Relaxed structures from a DFT study of these cases:
- Ti on Si's site with added H near the interface of nitrided SiO2 on the polar faces of 4H-SiC
- Ti on Si's site near the interface of nitrided SiO2 on the polar faces of 4H-SiC

They can include metastable forms and reference structures, such as a clean host or a free molecule. Learned potentials proposed many of the starting structures, and made any amorphous part.

A periodic cell (C83H4N13O62Si121Ti, charge -2, net moment 1 μB), relaxed in r2SCAN:
284
Lattice="11.0972 0 0 -0.4268 11.089 0 -0.4669 -0.38 26.8402" pbc="T T T"
C 7.989 0.708 0.542
C 2.021 2.067 0.72
C 3.288 7.297 0.7
C 0.209 7.957 0.691
C 10.125 2.953 0.799
C 6.34 6.528 0.759
N 5.002 1.393 0.912
C 1.217 5.064 0.862
N 8.373 8.8 0.887
N 5.403 9.572 0.858
N 2.451 10.259 0.939
N 10.545 10.979 0.898
N 7.089 3.617 0.962
N 4.191 4.296 0.97
N 9.252 5.835 0.995
Si 9.727 1.151 1.311
Si 5.027 7.865 1.285
Si 1.995 8.56 1.338
Si 10.047 9.298 1.303
Si 7.096 10.026 1.26
Si 1.575 0.33 1.373
Si 6.684 1.904 1.356
Si 3.757 2.597 1.364
Si 0.758 3.342 1.43
Si 8.774 4.142 1.436
Si 5.843 4.79 1.437
Si 2.943 5.527 1.431
Si 8.052 7.089 1.406
Si 4.148 10.772 1.37
Si -0.157 6.256 1.47
C 9.685 1.143 3.215
C 6.712 1.87 3.24
C 4.996 7.785 3.2
C 1.995 8.508 3.232
C 10.129 9.248 3.211
C 7.133 10.041 3.184
C 1.581 0.39 3.252
C 3.715 2.601 3.256
C 0.746 3.343 3.294
C 8.831 4.1 3.296
C 5.857 4.843 3.297
C 2.883 5.575 3.293
C -0.12 6.3 3.315
C 7.978 7.067 3.275
C 4.146 10.745 3.252
Si 8.844 10.494 3.848
Si 6.283 0.154 3.865
Si 3.289 0.878 3.891
Si 0.305 1.609 3.889
Si 8.408 2.368 3.878
Si 5.434 3.104 3.892
Si 2.459 3.84 3.911
Si 10.544 4.577 3.913
Si 7.559 5.34 3.916
Si 4.586 6.073 3.904
Si 1.591 6.796 3.899
Si 9.689 7.55 3.901
Si 6.708 8.31 3.862
Si 3.713 9.02 3.862
Si 0.726 9.753 3.877
C 6.294 0.151 5.77
C 3.301 0.883 5.788
C 0.313 1.617 5.783
C 8.422 2.366 5.774
C 5.449 3.108 5.776
C 2.457 3.846 5.79
C 10.552 4.586 5.79
C 7.565 5.339 5.8
C 4.587 6.076 5.795
C 1.595 6.796 5.789
C 9.696 7.547 5.787
C 6.704 8.296 5.772
C 3.722 9.013 5.769
C 0.739 9.75 5.779
C 8.848 10.493 5.752
Si 1.594 0.382 6.424
Si 9.696 1.127 6.389
Si 6.719 1.873 6.409
Si 3.747 2.614 6.394
Si 0.737 3.355 6.394
Si 8.84 4.098 6.402
Si 5.861 4.837 6.418
Si 2.882 5.572 6.417
Si -0.121 6.316 6.408
Si 7.988 7.063 6.417
Si 5.003 7.797 6.421
Si 2.016 8.515 6.411
Si 10.126 9.267 6.406
Si 7.142 10.013 6.407
Si 4.162 10.742 6.4
C 1.601 0.381 8.333
C 9.687 1.128 8.26
C 6.712 1.878 8.303
C 3.763 2.623 8.255
C 0.727 3.369 8.259
C 8.833 4.105 8.279
C 5.858 4.838 8.309
C 2.883 5.568 8.301
C -0.128 6.326 8.29
C 7.988 7.06 8.313
C 5 7.79 8.318
C 2.013 8.503 8.296
C 10.125 9.265 8.29
C 7.144 10.008 8.306
C 4.171 10.739 8.285
Si -0.149 -0.1 8.937
Si 7.992 0.648 8.94
Si 5 1.377 8.932
Si 2.054 2.158 8.854
Si 10.103 2.853 8.867
Si 7.137 3.606 8.934
Si 1.163 5.11 8.901
Si 9.273 5.821 8.934
Si 6.281 6.561 8.948
Si 2.485 10.204 8.939
Si 4.157 4.336 8.952
Si 3.293 7.285 8.966
Si 0.302 8.043 8.952
Si 8.427 8.784 8.95
Si 5.439 9.51 8.954
C 2.105 2.333 10.639
C 10.093 2.856 10.723
C 10.818 -0.123 10.78
C 7.965 0.663 10.841
C 4.98 1.375 10.836
C 7.141 3.612 10.835
C 1.15 5.15 10.774
C 9.273 5.818 10.841
C 6.287 6.56 10.848
C 2.6 10.076 10.772
C 4.185 4.353 10.865
C 3.29 7.249 10.879
C 0.29 8.049 10.869
C 8.425 8.77 10.852
C 5.465 9.491 10.857
Ti 1.658 0.433 11.249
Si 0.74 3.374 11.174
Si 9.699 1.155 11.442
Si 6.681 1.886 11.44
Si 8.869 4.078 11.436
Si 7.992 7.059 11.445
Si 3.698 2.633 11.459
Si 5.878 4.844 11.478
Si 2.855 5.539 11.488
Si -0.121 6.317 11.486
Si 4.992 7.766 11.492
Si 2.01 8.505 11.5
Si 10.123 9.308 11.492
Si 7.148 10.012 11.458
Si 4.157 10.709 11.466
H 0.967 0.223 12.892
C 0.73 3.313 12.913
C 6.67 1.897 13.32
C 7.996 7.068 13.322
C 9.717 1.19 13.361
C 3.671 2.629 13.389
C 8.896 4.067 13.367
C 5.901 4.843 13.402
C 2.825 5.514 13.437
C 4.969 7.734 13.428
C 1.962 8.501 13.419
C 10.119 9.324 13.438
C 7.119 10.024 13.358
C 4.129 10.71 13.376
C -0.133 6.275 13.451
C 1.514 0.427 13.867
Si 8.394 2.373 13.931
Si 2.208 3.757 13.91
Si -0.38 4.416 13.902
Si 7.653 5.339 13.932
Si 6.251 0.167 13.952
Si 3.318 0.896 14.001
Si 0.311 1.903 14.037
Si 5.41 3.139 13.992
Si 9.671 7.592 13.979
Si 6.698 8.28 13.98
Si 3.682 8.986 13.959
Si 8.809 10.57 13.968
Si 4.551 5.975 14.057
Si 1.564 6.731 14.094
Si 0.707 9.704 14.214
C 0.711 3.403 15.243
H 6.714 8.274 15.464
O 3.662 0.984 15.641
O 8.381 2.212 15.582
O 7.923 5.446 15.56
O 3.49 8.904 15.596
O 8.568 10.754 15.615
N 6.313 0.416 15.705
O 4.553 5.694 15.711
N 9.511 7.748 15.709
N 5.386 3.116 15.764
N 1.62 6.74 15.897
N 0.748 9.351 15.942
Si 7.928 0.769 16.201
Si 5.072 1.475 16.295
H 0.691 3.413 16.332
Si 2.155 8.363 16.343
Si 8.964 6.299 16.453
Si 5 4.498 16.733
O 10.317 5.411 16.763
Si -0.624 8.712 16.771
Si 0.593 6.202 17.206
O 6.094 5.167 17.748
O 7.924 0.878 17.787
O 3.896 3.926 17.831
O 8.196 6.769 17.772
O 0.013 7.616 17.8
O 4.93 1.526 17.921
O 2.632 8.309 17.87
O 9.734 9.629 17.886
Si 6.849 6.348 18.541
O 1.152 5.601 18.639
Si 3.988 2.58 18.741
O 5.927 7.674 18.712
O 0.262 0.625 18.828
O 2.513 1.947 18.932
Si 9.99 10.452 19.244
Si 7.61 0.39 19.28
O 6.019 10.341 19.331
O 2.044 10.373 19.33
Si 2.467 8.811 19.379
Si 1.718 0.704 19.541
O 8.989 -0.231 19.813
Si 5.525 8.841 19.761
O 7.411 5.818 19.956
Si 0.668 6.349 20.037
O 3.938 8.791 20.044
O 7.383 1.735 20.144
O 10.124 6.204 20.13
O 1.428 7.806 20.127
O 4.585 2.801 20.221
O -0.394 9.8 20.586
Si 8.783 5.52 20.764
O 8.898 3.89 20.869
O 1.439 0.842 21.147
O 6.237 8.452 21.152
Si 7.886 2.71 21.348
O 1.167 5.624 21.404
Si 5.095 2.615 21.741
Si 0.208 10.68 21.835
O 6.513 3.391 21.898
O 5.422 1.076 22.153
O 8.56 6.137 22.23
O 7.61 10.416 22.171
O 8.618 1.839 22.502
Si 6.61 9.207 22.517
O 3.95 3.119 22.747
O 10.527 0.091 22.763
O 1.254 9.913 22.805
Si 8.966 0.339 23.014
Si 1.268 5.781 23.008
O 5.309 9.817 23.247
O 2.317 6.93 23.438
Si 5.28 0.245 23.541
Si 7.719 6.602 23.509
O 7.329 8.157 23.465
O 1.813 4.378 23.568
O 6.388 5.696 23.663
O -0.125 6.132 23.73
O 3.717 0.229 23.868
Si 3.167 3.66 24.047
Si 2.033 10.366 24.166
O 8.623 0.011 24.573
O 4.574 7.312 24.638
O 6.152 0.875 24.766
O 4.194 4.675 24.77
Si 5.284 5.864 24.827
O 8.624 6.528 24.821
Si 2.981 7.523 24.784
O 2.576 9.062 24.919
O 1.497 0.136 25.121
O 2.638 2.525 25.063
Si 10.117 6.051 25.111
O -0.061 2.155 25.198
O 8.274 2.369 25.336
O 9.983 4.464 25.444
Si 7.608 0.868 25.532
Si 1.411 1.654 25.698
Si 9.735 2.911 25.832
O 2.533 6.706 26.113
O -0.29 7.154 26.111
O 6.113 5.891 26.198
H 0.799 4.688 26.612

A periodic cell (C83H4N13O62Si121Ti, charge -1), relaxed in r2SCAN:
284
Lattice="11.0972 0 0 -0.4268 11.089 0 -0.4669 -0.38 26.8402" pbc="T T T"
C 7.984 0.708 0.536
C 2.024 2.065 0.709
C 3.284 7.293 0.689
C 0.206 7.954 0.68
C 10.127 2.945 0.79
C 6.338 6.522 0.75
N 5.002 1.383 0.914
C 1.213 5.064 0.856
N 8.372 8.792 0.879
N 5.403 9.571 0.859
N 2.447 10.255 0.934
N 10.541 10.976 0.89
N 7.091 3.614 0.962
N 4.19 4.29 0.965
N 9.248 5.83 0.997
Si 9.727 1.14 1.304
Si 6.678 1.908 1.345
Si 5.024 7.859 1.278
Si 1.992 8.556 1.329
Si 10.044 9.294 1.293
Si 7.101 10.012 1.251
Si 1.574 0.329 1.357
Si 3.755 2.594 1.359
Si 0.761 3.338 1.421
Si 8.773 4.142 1.426
Si 5.839 4.783 1.431
Si 2.941 5.52 1.423
Si 8.046 7.082 1.4
Si 4.136 10.763 1.358
Si -0.161 6.256 1.461
C 1.575 0.384 3.242
C 9.681 1.139 3.205
C 6.707 1.862 3.232
C 4.991 7.778 3.192
C 1.99 8.502 3.223
C 10.123 9.244 3.203
C 7.126 10.034 3.177
C 4.14 10.739 3.242
C 3.71 2.597 3.251
C 0.743 3.34 3.284
C 8.828 4.094 3.289
C 5.853 4.835 3.294
C 2.88 5.57 3.287
C -0.121 6.294 3.308
C 7.977 7.063 3.271
Si 8.834 10.493 3.842
Si 6.274 0.146 3.874
Si 3.284 0.875 3.888
Si 0.297 1.61 3.881
Si 8.404 2.359 3.884
Si 5.425 3.096 3.893
Si 2.451 3.835 3.909
Si 10.543 4.568 3.917
Si 7.554 5.334 3.918
Si 4.58 6.068 3.904
Si 1.588 6.792 3.906
Si 9.688 7.543 3.902
Si 6.697 8.303 3.857
Si 3.708 9.012 3.862
Si 0.719 9.744 3.871
C 8.833 10.486 5.744
C 6.274 0.143 5.772
C 3.288 0.879 5.777
C 0.297 1.613 5.767
C 8.408 2.358 5.772
C 5.432 3.1 5.775
C 2.445 3.84 5.787
C 10.544 4.577 5.79
C 7.555 5.33 5.795
C 4.576 6.068 5.789
C 1.585 6.795 5.792
C 9.686 7.541 5.784
C 6.692 8.287 5.762
C 3.709 9.009 5.765
C 0.724 9.742 5.764
Si 1.579 0.377 6.397
Si 9.685 1.118 6.388
Si 6.704 1.867 6.412
Si 3.729 2.607 6.402
Si 0.73 3.343 6.4
Si 8.83 4.09 6.404
Si 5.85 4.829 6.42
Si 2.871 5.567 6.418
Si -0.13 6.308 6.412
Si 7.977 7.055 6.416
Si 4.992 7.789 6.416
Si 2.005 8.519 6.419
Si 10.114 9.262 6.405
Si 7.126 10.003 6.403
Si 4.139 10.736 6.41
C 1.581 0.377 8.276
C 9.681 1.116 8.258
C 6.702 1.87 8.296
C 3.739 2.612 8.269
C 0.727 3.348 8.268
C 8.826 4.095 8.272
C 5.848 4.827 8.304
C 2.873 5.565 8.295
C -0.134 6.313 8.286
C 7.979 7.051 8.304
C 4.99 7.783 8.304
C 2.003 8.518 8.31
C 10.116 9.262 8.289
C 7.125 9.999 8.293
C 4.138 10.734 8.3
Si -0.133 -0.1 8.923
Si 7.98 0.636 8.93
Si 4.993 1.373 8.938
Si 2.034 2.108 8.869
Si 10.094 2.846 8.869
Si 7.132 3.598 8.937
Si 4.145 4.33 8.95
Si 1.157 5.093 8.905
Si 9.266 5.81 8.934
Si 6.271 6.553 8.944
Si 8.412 8.777 8.941
Si 5.417 9.502 8.948
Si 3.284 7.286 8.958
Si 0.291 8.03 8.95
Si 2.43 10.241 8.957
C 2.074 2.185 10.69
C 10.084 2.844 10.714
C 10.891 -0.114 10.788
C 7.965 0.64 10.816
C 4.988 1.373 10.832
C 7.142 3.602 10.83
C 1.154 5.109 10.77
C 9.271 5.806 10.832
C 6.278 6.55 10.836
C 8.411 8.773 10.833
C 5.419 9.488 10.845
C 2.463 10.195 10.842
C 4.161 4.339 10.855
C 3.28 7.269 10.857
C 0.279 8.025 10.853
Si 0.723 3.337 11.213
Si 9.683 1.152 11.446
Si 6.694 1.877 11.445
Si 7.99 7.048 11.442
Si 3.713 2.618 11.476
Si 8.872 4.069 11.452
Si 5.872 4.829 11.481
Si 2.847 5.542 11.491
Si -0.122 6.287 11.494
Si 4.985 7.755 11.493
Si 1.985 8.496 11.498
Si 10.114 9.281 11.483
Si 7.121 10.003 11.456
Si 4.143 10.731 11.478
Ti 1.554 0.464 11.595
C 0.731 3.219 12.941
C 9.71 1.157 13.309
C 6.688 1.885 13.313
C 8.007 7.055 13.306
C 7.116 10 13.338
C 3.7 2.607 13.391
C 8.917 4.051 13.373
C 5.913 4.832 13.391
C 2.837 5.501 13.404
C -0.121 6.252 13.43
C 4.975 7.72 13.412
C 1.975 8.475 13.386
C 10.131 9.313 13.398
C 4.151 10.71 13.374
C 1.636 0.398 13.667
Si 8.427 2.343 13.916
Si 2.216 3.739 13.904
Si -0.329 4.37 13.92
Si 7.672 5.325 13.93
Si 3.69 8.977 13.938
Si 8.812 10.559 13.94
Si 6.27 0.157 13.953
Si 5.433 3.126 13.991
Si 4.553 5.96 14.042
Si 9.692 7.581 13.96
Si 6.705 8.262 13.968
Si 3.345 0.883 14.066
Si 1.574 6.712 14.079
Si 0.743 9.748 14.124
Si 0.343 1.756 14.23
C 0.856 3.525 15.25
H -0.031 1.057 15.513
H 6.712 8.255 15.45
O 8.408 2.182 15.562
O 7.929 5.46 15.553
O 3.5 8.909 15.566
O 8.534 10.693 15.581
N 6.329 0.41 15.701
O 3.692 0.98 15.685
O 4.554 5.684 15.69
N 9.518 7.765 15.679
N 5.412 3.116 15.759
N 1.634 6.759 15.868
N 0.759 9.381 15.864
Si 7.955 0.744 16.188
Si 5.111 1.479 16.312
H 0.89 3.607 16.338
Si 2.15 8.391 16.306
Si 8.971 6.324 16.439
Si 5.014 4.501 16.723
O 10.319 5.433 16.746
Si -0.604 8.748 16.72
Si 0.605 6.216 17.173
O 6.109 5.18 17.727
O 0.039 7.648 17.747
O 7.949 0.863 17.774
O 3.916 3.931 17.824
O 8.202 6.799 17.756
O 2.631 8.353 17.834
O 9.772 9.665 17.85
O 4.972 1.542 17.937
Si 6.861 6.361 18.523
O 1.158 5.623 18.612
Si 4.011 2.593 18.744
O 5.933 7.68 18.702
O 0.266 0.657 18.849
O 2.539 1.961 18.948
Si 10.008 10.463 19.224
Si 7.628 0.383 19.268
Si 2.47 8.83 19.35
O 6.025 10.348 19.326
O 2.049 10.391 19.324
Si 1.729 0.723 19.545
Si 5.526 8.848 19.746
O 8.998 -0.257 19.803
O 7.427 5.821 19.936
Si 0.68 6.364 20.011
O 3.939 8.798 20.021
O 7.411 1.73 20.138
O 10.137 6.217 20.117
O 1.437 7.82 20.101
O 4.61 2.828 20.224
O -0.38 9.801 20.57
Si 8.798 5.525 20.742
O 8.919 3.896 20.859
O 6.23 8.455 21.144
O 1.456 0.841 21.158
Si 7.915 2.709 21.334
O 1.182 5.64 21.385
Si 5.121 2.62 21.735
Si 0.219 10.672 21.821
O 6.544 3.382 21.905
O 5.427 1.074 22.144
O 8.568 6.136 22.215
O 7.605 10.425 22.17
O 8.65 1.842 22.496
Si 6.608 9.209 22.503
O 10.538 0.067 22.764
O 3.985 3.121 22.757
O 1.259 9.9 22.801
Si 8.98 0.336 22.998
Si 1.287 5.782 22.984
O 5.311 9.813 23.249
O 2.34 6.924 23.434
Si 5.278 0.242 23.524
O 1.828 4.377 23.548
Si 7.725 6.608 23.486
O 7.331 8.161 23.454
O 6.391 5.703 23.659
O -0.103 6.131 23.724
O 3.719 0.226 23.869
Si 3.181 3.665 24.036
Si 2.034 10.359 24.154
O 8.634 0.022 24.568
O 4.584 7.32 24.678
O 6.144 0.874 24.762
O 4.195 4.684 24.78
Si 5.292 5.866 24.822
O 8.631 6.53 24.803
Si 2.986 7.524 24.78
O 2.571 9.059 24.928
O 1.504 0.134 25.12
O 2.645 2.536 25.063
Si 10.123 6.054 25.087
O -0.057 2.161 25.2
O 8.267 2.376 25.34
Si 7.603 0.871 25.505
O 9.984 4.471 25.451
Si 1.42 1.655 25.676
Si 9.732 2.915 25.814
O 2.526 6.702 26.111
O -0.292 7.152 26.108
O 6.128 5.875 26.198
H 0.792 4.69 26.607

A periodic cell (C83H4N13O62Si121Ti, charge -1), relaxed in r2SCAN:
284
Lattice="11.0972 0 0 -0.4268 11.089 0 -0.4669 -0.38 26.8402" pbc="T T T"
C 7.985 0.703 0.538
C 2.023 2.059 0.715
C 3.284 7.29 0.695
C 0.208 7.951 0.684
C 10.127 2.942 0.792
C 6.338 6.519 0.753
N 5.001 1.378 0.913
C 1.213 5.058 0.858
N 8.375 8.788 0.881
N 5.403 9.566 0.859
N 2.447 10.251 0.937
N 10.542 10.973 0.892
N 7.091 3.611 0.958
N 4.19 4.284 0.967
N 9.248 5.828 0.994
Si 9.728 1.137 1.308
Si 6.677 1.905 1.346
Si 5.026 7.855 1.284
Si 1.992 8.553 1.336
Si 10.046 9.291 1.298
Si 7.102 10.007 1.254
Si 1.574 0.324 1.366
Si 3.756 2.588 1.365
Si 0.76 3.333 1.429
Si 8.772 4.139 1.426
Si 5.839 4.779 1.433
Si 2.942 5.515 1.426
Si 8.047 7.079 1.403
Si 4.137 10.759 1.361
Si -0.161 6.251 1.462
C 1.576 0.379 3.249
C 9.681 1.137 3.206
C 6.708 1.858 3.229
C 4.992 7.774 3.195
C 1.99 8.499 3.229
C 10.126 9.241 3.207
C 7.127 10.03 3.177
C 4.142 10.735 3.243
C 3.711 2.59 3.256
C 0.741 3.334 3.291
C 8.826 4.092 3.287
C 5.853 4.832 3.293
C 2.881 5.564 3.288
C -0.122 6.289 3.305
C 7.978 7.059 3.272
Si 8.835 10.489 3.844
Si 6.278 0.143 3.874
Si 3.284 0.866 3.898
Si 0.298 1.602 3.892
Si 8.403 2.357 3.883
Si 5.428 3.092 3.893
Si 2.451 3.829 3.913
Si 10.541 4.565 3.917
Si 7.554 5.331 3.92
Si 4.58 6.064 3.907
Si 1.587 6.784 3.905
Si 9.689 7.538 3.901
Si 6.698 8.3 3.862
Si 3.71 9.007 3.864
Si 0.722 9.744 3.884
C 8.834 10.483 5.742
C 6.281 0.14 5.769
C 3.293 0.869 5.789
C 0.296 1.607 5.781
C 8.406 2.358 5.768
C 5.438 3.098 5.771
C 2.445 3.833 5.789
C 10.539 4.576 5.787
C 7.554 5.329 5.796
C 4.576 6.063 5.793
C 1.583 6.783 5.786
C 9.686 7.534 5.779
C 6.693 8.285 5.768
C 3.713 9.002 5.763
C 0.73 9.748 5.782
Si 1.586 0.393 6.45
Si 9.679 1.117 6.383
Si 6.707 1.862 6.414
Si 3.737 2.602 6.396
Si 0.724 3.344 6.396
Si 8.828 4.087 6.405
Si 5.851 4.825 6.421
Si 2.871 5.559 6.42
Si -0.132 6.306 6.412
Si 7.978 7.053 6.418
Si 4.992 7.785 6.423
Si 2.007 8.504 6.407
Si 10.112 9.255 6.397
Si 7.131 10.002 6.409
Si 4.151 10.728 6.403
C 9.67 1.113 8.248
C 1.598 0.421 8.347
C 6.7 1.863 8.302
C 3.772 2.618 8.251
C 0.705 3.375 8.255
C 8.821 4.091 8.277
C 5.849 4.828 8.309
C 2.875 5.552 8.301
C -0.137 6.325 8.288
C 7.977 7.044 8.309
C 4.993 7.778 8.317
C 2.007 8.476 8.285
C 10.103 9.239 8.27
C 7.13 9.996 8.305
C 4.157 10.72 8.285
Si 2.056 2.199 8.839
Si 7.979 0.637 8.94
Si 4.986 1.363 8.936
Si 10.093 2.838 8.864
Si 7.126 3.593 8.935
Si 1.149 5.107 8.901
Si 9.267 5.809 8.931
Si 6.273 6.547 8.948
Si 8.409 8.767 8.944
Si 2.468 10.155 8.927
Si 10.483 10.939 8.912
Si 4.152 4.323 8.958
Si 3.289 7.265 8.962
Si 0.295 8.052 8.954
Si 5.427 9.498 8.958
C 2.095 2.306 10.627
Ti 1.566 0.28 10.692
C 10.082 2.849 10.718
C 10.731 -0.14 10.773
C 7.946 0.656 10.843
C 4.972 1.371 10.841
C 7.133 3.603 10.834
C 1.145 5.138 10.771
C 9.266 5.809 10.837
C 6.275 6.544 10.846
C 8.403 8.751 10.843
C 2.616 10.065 10.805
C 4.172 4.334 10.871
C 3.288 7.232 10.873
C 0.281 8.04 10.863
C 5.451 9.484 10.866
Si 0.735 3.354 11.163
Si 9.669 1.166 11.448
Si 6.672 1.882 11.447
Si 8.861 4.071 11.435
Si 7.979 7.043 11.444
Si 3.681 2.612 11.465
Si 5.866 4.83 11.482
Si 2.847 5.522 11.492
Si -0.128 6.302 11.488
Si 4.987 7.753 11.495
Si 2.004 8.472 11.493
Si 10.096 9.279 11.481
Si 7.138 10.003 11.463
Si 4.171 10.723 11.488
H 1.617 0.511 12.728
C 0.729 3.303 12.9
C 6.675 1.892 13.329
C 7.993 7.06 13.317
C 9.718 1.185 13.361
C 3.675 2.604 13.407
C 8.894 4.061 13.364
C 5.899 4.836 13.404
C 2.821 5.5 13.439
C 4.967 7.727 13.427
C 1.967 8.49 13.396
C 10.114 9.318 13.409
C 7.12 10.016 13.362
C 4.138 10.719 13.401
C -0.135 6.263 13.451
C 1.575 0.431 13.835
Si 8.4 2.372 13.939
Si 2.201 3.739 13.909
Si -0.381 4.398 13.9
Si 7.653 5.334 13.935
Si 6.266 0.165 13.971
Si 0.318 1.875 13.997
Si 5.417 3.134 14.001
Si 9.67 7.585 13.971
Si 6.697 8.27 13.982
Si 3.684 8.983 13.954
Si 8.813 10.564 13.961
Si 3.364 0.9 14.113
Si 4.548 5.968 14.059
Si 1.563 6.725 14.09
Si 0.707 9.715 14.144
C 0.7 3.36 15.229
H 6.709 8.26 15.465
O 8.402 2.212 15.588
O 7.934 5.448 15.559
O 3.485 8.92 15.584
O 8.592 10.749 15.608
N 6.344 0.419 15.724
O 3.701 0.985 15.728
O 4.552 5.692 15.71
N 9.506 7.761 15.694
N 5.408 3.123 15.772
N 1.624 6.762 15.884
N 0.739 9.381 15.886
Si 7.964 0.767 16.211
Si 5.129 1.491 16.34
H 0.675 3.364 16.318
Si 2.141 8.393 16.324
Si 8.975 6.309 16.446
Si 5.013 4.508 16.739
O 10.335 5.426 16.742
Si -0.625 8.741 16.742
Si 0.601 6.226 17.197
O 6.112 5.177 17.743
O 7.964 0.881 17.795
O 3.911 3.936 17.836
O 8.219 6.772 17.773
O 0.021 7.648 17.771
O 2.616 8.351 17.851
O 9.75 9.661 17.867
O 4.994 1.56 17.963
Si 6.87 6.355 18.539
O 1.158 5.626 18.627
O 5.953 7.683 18.701
O 0.289 0.639 18.83
Si 4.019 2.603 18.764
O 2.55 1.955 18.952
Si 10.013 10.465 19.235
Si 7.636 0.395 19.289
O 6.044 10.347 19.332
O 2.069 10.389 19.349
Si 2.479 8.826 19.371
Si 1.74 0.718 19.555
O 9.016 -0.225 19.823
Si 5.544 8.847 19.751
O 7.428 5.82 19.954
Si 0.683 6.361 20.033
O 3.956 8.789 20.021
O 10.139 6.217 20.131
O 1.445 7.816 20.12
O 7.405 1.74 20.153
O 4.608 2.847 20.242
O -0.371 9.801 20.573
Si 8.8 5.527 20.761
O 8.922 3.898 20.875
O 6.245 8.452 21.147
O 1.445 0.849 21.16
Si 7.915 2.714 21.354
O 1.185 5.631 21.398
Si 5.122 2.627 21.753
Si 0.221 10.673 21.829
O 6.546 3.387 21.923
O 5.428 1.078 22.147
O 8.571 6.143 22.228
O 7.603 10.428 22.172
O 8.654 1.84 22.505
Si 6.61 9.209 22.51
O 10.537 0.061 22.768
O 3.983 3.121 22.771
O 1.267 9.904 22.8
Si 8.98 0.333 23.008
Si 1.285 5.779 23
O 5.306 9.812 23.241
O 2.335 6.926 23.439
Si 5.28 0.242 23.527
Si 7.725 6.611 23.5
O 7.333 8.166 23.465
O 1.827 4.376 23.564
O 6.391 5.706 23.661
O -0.108 6.128 23.728
O 3.72 0.23 23.869
Si 3.18 3.664 24.053
Si 2.038 10.361 24.16
O 8.635 0.013 24.574
O 4.583 7.32 24.671
O 6.149 0.869 24.762
O 4.197 4.685 24.788
Si 5.293 5.868 24.827
O 8.63 6.532 24.815
Si 2.987 7.525 24.785
O 2.575 9.061 24.928
O 1.502 0.133 25.119
O 2.646 2.531 25.074
Si 10.123 6.05 25.096
O -0.055 2.158 25.201
O 8.27 2.368 25.339
O 9.981 4.466 25.448
Si 7.605 0.865 25.514
Si 1.419 1.652 25.687
Si 9.733 2.91 25.819
O 2.53 6.703 26.114
O -0.286 7.148 26.11
O 6.129 5.881 26.199
H 0.793 4.679 26.609
